Within r2SCAN+rVV10, Si₀.₅Ge₀.₅(100)-(2×1), with one Cl on each dimer atom, after replacing 3.3 Cl per nm² by F (1.23 nm² supercell) (remark: from a provisional projection; one random arrangement of the alloy) is found to have an average ICOHP of intact back bonds to Ge and Si before modification, for surface Si that bonds to 1 added F of -5.25 eV and an average ICOHP of intact back bonds to Ge and Si after modification, for surface Si bonded to 1 added F of -5.41 eV.